Computed values

Within r2SCAN, trigonal CoH6NaZn (space group #149) is found to have an electron density of states mass of 1.5 m_e, an effective density of conduction states at 300 K of 4.7e+19 per cm³, a distance to the next conduction band of 1.37 eV, a hole mass of 3.5 m_e, a hole density of states mass of 4.8 m_e and an effective density of valence states at 300 K of 2.7e+20 per cm³.
K2Mg(CO3)2·4H2O (space group P21/c) was studied in r2SCAN+rVV10, where its electron density of states mass equals 0.59 m_e, its effective density of conduction states at 300 K equals 1.1e+19 per cm³, its distance to the next conduction band equals 0.90 eV, its hole mass equals 43 m_e, its hole density of states mass equals 27 m_e and its effective density of valence states at 300 K equals 3.4e+21 per cm³.
Within r2SCAN+U, VF3 (space group I41/a) is found to have an electron density of states mass of 3.5 m_e, an effective density of conduction states at 300 K of 1.6e+20 per cm³, a distance to the next conduction band of its spin of 0.19 eV, a distance to the conduction bottom of the other spin of 1.35 eV, a hole mass of 5.6 m_e and a hole density of states mass of 3.4 m_e.
Within r2SCAN, KAlF4 (space group P4/mmm) is found to have an electron density of states mass of 0.55 m_e, an effective density of conduction states at 300 K of 1e+19 per cm³, a distance to the next conduction band of 2.28 eV, a hole mass of 6.0 m_e, a hole density of states mass of 12 m_e and an effective density of valence states at 300 K of 1e+21 per cm³.
Within r2SCAN+rVV10, monoclinic Cl8Ga3Rb (space group #12) is found to have an electron density of states mass of 2.6 m_e, an effective density of conduction states at 300 K of 1.1e+20 per cm³, a distance to the next conduction band of 0.19 eV, a hole mass of 6.6 m_e, a hole density of states mass of 13 m_e and an effective density of valence states at 300 K of 1.2e+21 per cm³.
Within r2SCAN+rVV10, tetragonal P2PaS6 (space group #84) is found to have an electron density of states mass of 9.0 m_e, an effective density of conduction states at 300 K of 6.8e+20 per cm³, a distance to the next conduction band of its spin of 0.00 eV, a distance to the conduction bottom of the other spin of 0.41 eV, a hole mass of 6.1 m_e and a hole density of states mass of 2.6 m_e.
Within r2SCAN, monoclinic B2CdCu2O6 (space group #14) is found to have an electron density of states mass of 15 m_e, an effective density of conduction states at 300 K of 1.5e+21 per cm³, a distance to the next conduction band of its spin of 0.00 eV, a hole mass of 7.6 m_e, a hole density of states mass of 12 m_e and an effective density of valence states at 300 K of 1e+21 per cm³.
Within r2SCAN+rVV10, orthorhombic BrC7F4N (space group #33) is found to have an electron density of states mass of 4.9 m_e, an effective density of conduction states at 300 K of 2.8e+20 per cm³, a distance to the next conduction band of 0.00 eV, a hole mass of 5.2 m_e, a hole density of states mass of 4.4 m_e and an effective density of valence states at 300 K of 2.3e+20 per cm³.
rhombohedral HfK3Sc3Se8 (space group #166) was studied in r2SCAN+rVV10, where its electron density of states mass equals 0.76 m_e, its effective density of conduction states at 300 K equals 1.7e+19 per cm³, its distance to the next conduction band equals 0.11 eV, its hole mass equals 0.56 m_e, its hole density of states mass equals 1.4 m_e and its effective density of valence states at 300 K equals 4.3e+19 per cm³.
hexagonal CsS2Tb (space group #194) was studied in r2SCAN+rVV10, where its electron density of states mass equals 1.2 m_e, its effective density of conduction states at 300 K equals 3.2e+19 per cm³, its distance to the next conduction band equals 0.32 eV, its hole mass equals 1.3 m_e, its hole density of states mass equals 3.7 m_e and its effective density of valence states at 300 K equals 1.8e+20 per cm³.
Within r2SCAN, monoclinic BiGdO6Sr2 (space group #14) is found to have an electron density of states mass of 0.64 m_e, an effective density of conduction states at 300 K of 1.3e+19 per cm³, a distance to the next conduction band of its spin of 0.05 eV, a hole mass of 1.8 m_e, a hole density of states mass of 3.3 m_e and an effective density of valence states at 300 K of 1.5e+20 per cm³.
Ra2SrTeO6 (space group Fm-3m) was studied in r2SCAN, where its electron density of states mass equals 0.38 m_e, its effective density of conduction states at 300 K equals 5.9e+18 per cm³, its distance to the next conduction band equals 1.55 eV, its hole mass equals 3.0 m_e, its hole density of states mass equals 12 m_e and its effective density of valence states at 300 K equals 1e+21 per cm³.
Within r2SCAN, orthorhombic Au2CsK (space group #38) is found to have an electron density of states mass of 0.76 m_e, an effective density of conduction states at 300 K of 1.7e+19 per cm³, a distance to the next conduction band of 1.48 eV, a hole mass of 0.41 m_e, a hole density of states mass of 0.62 m_e and an effective density of valence states at 300 K of 1.2e+19 per cm³.
Within r2SCAN+rVV10, monoclinic C4H6N4O (space group #14) is found to have an electron density of states mass of 13 m_e, an effective density of conduction states at 300 K of 1.2e+21 per cm³, a distance to the next conduction band of 0.00 eV, a hole mass of 8.4 m_e, a hole density of states mass of 7.6 m_e and an effective density of valence states at 300 K of 5.2e+20 per cm³.
Within r2SCAN+U, TiVMoO6 (space group P42nm) is found to have an electron density of states mass of 5.2 m_e, an effective density of conduction states at 300 K of 3e+20 per cm³, a distance to the next conduction band of its spin of 0.08 eV, a hole mass of 2.3 m_e, a hole density of states mass of 4.7 m_e and an effective density of valence states at 300 K of 2.5e+20 per cm³.
Within r2SCAN+rVV10, monoclinic FSeTl3 (space group #11) is found to have an electron density of states mass of 0.45 m_e, an effective density of conduction states at 300 K of 7.5e+18 per cm³, a distance to the next conduction band of 0.43 eV, a hole mass of 0.40 m_e, a hole density of states mass of 0.42 m_e and an effective density of valence states at 300 K of 6.8e+18 per cm³.
Within r2SCAN+rVV10, trigonal Pa2PbSe6 (space group #162) is found to have an electron density of states mass of 25 m_e, an effective density of conduction states at 300 K of 3.2e+21 per cm³, a distance to the next conduction band of 0.00 eV, a hole mass of 0.35 m_e, a hole density of states mass of 0.34 m_e and an effective density of valence states at 300 K of 4.9e+18 per cm³.
Within r2SCAN, monoclinic F8Pb2Ru (space group #12) is found to have an electron density of states mass of 25 m_e, an effective density of conduction states at 300 K of 3.2e+21 per cm³, a distance to the next conduction band of its spin of 0.00 eV, a hole mass of 6.3 m_e, a hole density of states mass of 6.4 m_e and an effective density of valence states at 300 K of 4.1e+20 per cm³.
Within r2SCAN+rVV10, rhombohedral As2Fr4Hg (space group #166) is found to have an electron density of states mass of 0.23 m_e, an effective density of conduction states at 300 K of 2.8e+18 per cm³, a distance to the next conduction band of 1.33 eV, a hole mass of 1.1 m_e, a hole density of states mass of 2.1 m_e and an effective density of valence states at 300 K of 7.7e+19 per cm³.
Within r2SCAN+rVV10, rhombohedral Ba3InCmS6 (space group #167) is found to have an electron density of states mass of 0.79 m_e, an effective density of conduction states at 300 K of 1.8e+19 per cm³, a distance to the next conduction band of its spin of 0.10 eV, a hole mass of 2.6 m_e, a hole density of states mass of 3.7 m_e and an effective density of valence states at 300 K of 1.8e+20 per cm³.
Within r2SCAN+rVV10, triclinic Ag2Br8CsNb (space group #2) is found to have an electron density of states mass of 1.3 m_e, an effective density of conduction states at 300 K of 3.8e+19 per cm³, a distance to the next conduction band of 0.23 eV, a hole mass of 1.0 m_e, a hole density of states mass of 1.8 m_e and an effective density of valence states at 300 K of 6.1e+19 per cm³.
Within r2SCAN, tetragonal GeSe4Zn2 (space group #82) is found to have an electron density of states mass of 0.18 m_e, an effective density of conduction states at 300 K of 1.9e+18 per cm³, a distance to the next conduction band of 1.24 eV, a hole mass of 0.63 m_e, a hole density of states mass of 1.8 m_e and an effective density of valence states at 300 K of 5.9e+19 per cm³.
C8H8CuN10O4 (space group P21/c) was studied in r2SCAN+rVV10, where its electron density of states mass equals 20 m_e, its effective density of conduction states at 300 K equals 2.2e+21 per cm³, its distance to the next conduction band of its spin equals 0.00 eV, its distance to the conduction bottom of the other spin equals 1.13 eV, its hole mass equals 15 m_e and its hole density of states mass equals 16 m_e.
Within r2SCAN, monoclinic Cs2K2O4Os (space group #12) is found to have an electron density of states mass of 3.6 m_e, an effective density of conduction states at 300 K of 1.7e+20 per cm³, a distance to the next conduction band of its spin of 0.53 eV, a hole mass of 12 m_e, a hole density of states mass of 9.5 m_e and an effective density of valence states at 300 K of 7.3e+20 per cm³.
Within r2SCAN, La2MoO4(SeO3)2 (space group P-1) is found to have an electron density of states mass of 10 m_e, an effective density of conduction states at 300 K of 8.2e+20 per cm³, a distance to the next conduction band of 0.01 eV, a hole mass of 15 m_e, a hole density of states mass of 13 m_e and an effective density of valence states at 300 K of 1.1e+21 per cm³.
Within r2SCAN+U, BaTi8O16 (space group I-4) is found to have an electron density of states mass of 10 m_e, an effective density of conduction states at 300 K of 8.4e+20 per cm³, a distance to the next conduction band of its spin of 0.00 eV, a hole density of states mass of 14 m_e, an effective density of valence states at 300 K of 1.4e+21 per cm³ and a distance to the next valence band of its spin of 0.02 eV.
Within r2SCAN+rVV10, orthorhombic Br3KLi2 (space group #71) is found to have an electron density of states mass of 0.38 m_e, an effective density of conduction states at 300 K of 5.8e+18 per cm³, a distance to the next conduction band of 1.74 eV, a hole mass of 1.2 m_e, a hole density of states mass of 1.3 m_e and an effective density of valence states at 300 K of 3.6e+19 per cm³.
FeAsTe (space group P21/c) was studied in r2SCAN, where its electron density of states mass equals 3.9 m_e, its effective density of conduction states at 300 K equals 2e+20 per cm³, its distance to the next conduction band equals 0.00 eV, its hole mass equals 2.6 m_e, its hole density of states mass equals 3.3 m_e and its effective density of valence states at 300 K equals 1.5e+20 per cm³.
Within r2SCAN+U, monoclinic F8In2TlW (space group #12) is found to have an electron density of states mass of 2.2 m_e, an effective density of conduction states at 300 K of 8.3e+19 per cm³, a distance to the next conduction band of its spin of 1.02 eV, a hole mass of 1.3 m_e, a hole density of states mass of 3.7 m_e and an effective density of valence states at 300 K of 1.8e+20 per cm³.
triclinic CuLu2O14S2Te2 (space group #2) was studied in r2SCAN, where its electron density of states mass equals 18 m_e, its effective density of conduction states at 300 K equals 1.8e+21 per cm³, its distance to the next conduction band of its spin equals 2.03 eV, its hole mass equals 30 m_e, its hole density of states mass equals 13 m_e and its effective density of valence states at 300 K equals 1.1e+21 per cm³.
tetragonal O6Ru2Zn (space group #136) was studied in r2SCAN, where its electron density of states mass equals 4.8 m_e, its effective density of conduction states at 300 K equals 2.6e+20 per cm³, its distance to the next conduction band of its spin equals 0.04 eV, its hole mass equals 3.1 m_e, its hole density of states mass equals 7.9 m_e and its effective density of valence states at 300 K equals 5.5e+20 per cm³.
Within r2SCAN, cubic AlHfRhV (space group #216) is found to have an electron density of states mass of 1.4 m_e, an effective density of conduction states at 300 K of 4e+19 per cm³, a distance to the next conduction band of its spin of 0.22 eV, a distance to the conduction bottom of the other spin of 0.24 eV, a hole mass of 0.43 m_e and a hole density of states mass of 0.56 m_e.